1. Mg<sub>2</sub>Ge<sub>2</sub>As<sub>3</sub>P (C2): DFT-LDA CBM effective mass 0.09 m0
2. FrRbK2OCl2 (I4mm): PET-MAD-S 1.6 (machine-learned potential) isotropic shear modulus μ (Hill approximation) 8.01 GPa, Hill-averaged Young's modulus 20.43 GPa, C<sub>11</sub> 35.09 GPa, C<sub>12</sub> 8.36 GPa, C<sub>13</sub> 7.67 GPa, C<sub>33</sub> 22.37 GPa
3. ZrNb<sub>2</sub>Si<sub>6</sub> (C222): MS1 mean atomic volume 15.1 Å^3/atom
4. W<sub>2</sub>Si (I4/mcm): optB86b-vdW near-Fermi-level density of states (DOS, window half-width ≈ 0.2 eV) 0.600 states/eV per atom
5. Pb<sub>2</sub>CoZnO<sub>2</sub>Se<sub>2</sub> (P3m1): HISS (remark: not the ground state) Debye temperature (elastic) 227.3 K
6. InSi<sub>2</sub> (R-3m): HSE12s bulk modulus B 56 GPa
7. HgMg<sub>4</sub>S<sub>2</sub>Te<sub>3</sub> (R3m): MACE-MPA-0 (machine-learned potential) bulk modulus B 41 GPa
8. MoRu2Si (P4/mmm): DFT (PBEsol) Debye temperature (elastic) 536.1 K